CsThCuPo3 (Cmcm), neutral Cu-site vacancy, Cu-rich growth conditions; r2SCAN+rVV10; formation energy: 0.6 eV
ScCoSi (P4/nmm); r2SCAN meta-GGA; formation energy: -0.7 eV/atom
LaBi2CuO4Br2 (I-4m2), (001) surface, slab: large; the study of adsorption in HSE06+D4 (starting from r2SCAN's structures); adsorption energy of H2O by HSE06+D4: -0.60 eV; adsorption energy of NH3 by HSE06+D4: -0.94 eV; adsorption energy of H2O less that of NH3 by HSE06+D4: 0.34 eV
LiHg2AlO4 (Pc); r2SCAN meta-GGA; calculated band gap: 2.1 eV
ZnGe2I6 (Cm), Ga on Ge's site; r2SCAN, against HSE06's band edges; defect's donor level, below the conduction-band bottom: 1.78 eV; defect's deepest level, from the nearer band edge: 1.10 eV; defect's acceptor level, above the valence-band top: 1.10 eV
La2Pd3Ga7 (P-6m2); r2SCAN meta-GGA; magnetic moment: 0.0 μB/atom
KBa8Cu8P8 (P2/m); HSE06 hybrid DFT; calculated band gap: 0.0 eV
Ti2W3N5 (Amm2); HSE06 hybrid DFT; calculated band gap: 0.0 eV